{"compound": "PtSnSe", "space_group": "P2₁3, #198", "system": "temperature: 300", "method": "Boltzmann equation in PET-MAD, on a structure that the potential relaxed and DFT didn't", "average κL at 300 K (MLIP, BTE) [W/m-K]": 10.93, "MLIP-BTE lattice thermal conductivity κL in the best-conducting direction at 300 K [W/m-K]": 10.93, "κL along the lowest-κ direction at 300 K (MLIP, BTE) [W/m-K]": 10.93, "ratio of largest to smallest principal lattice thermal conductivity at 300 K from the phonon Boltzmann equation with a machine-learnt potential": 1.00, "MLIP-BTE average κ_lat at 300 K with no isotope scattering [W/m-K]": 11.15, "avg. phonon linewidth/frequency (300 K, BTE, ML potential) [%]": 0.45}
{"compound": "NiGaO3", "space_group": "P-1", "method": "r²SCAN+U", "max. atomic moment [Bohr magnetons]": 1.03, "Js [T]": 0.00, "energy change from FM to the most stable non-FM ordering [meV per magnetic atom]": -3}
{"compound": "YBiAl₂O₆", "space_group": "Pmc2₁, #26", "system": "(100)-oriented surface", "method": "r²SCAN", "specific surface energy [J m-2]": 0.85}
{"compound": "BaSr₄Ca", "space_group": "P3̄m1, #164", "method": "r²SCAN, from the Fermi surface", "direction-averaged plasma frequency [eV]": 2.10}